{"compound": "PSe₂", "space_group": "C2", "method": "r²SCAN+D3(BJ)", "mean atomic volume [Å^3/atom]": 26.3}
{"compound": "CsYSe₂", "space_group": "P3̄m1", "method": "GGA-PBEsol", "frequency of the lowest Γ-point optical mode (negative values denote imaginary frequencies) [cm-1]": 47.30, "average electronic part of the relative permittivity": 5.771, "zero-frequency electronic refractive index (directional average)": 2.402}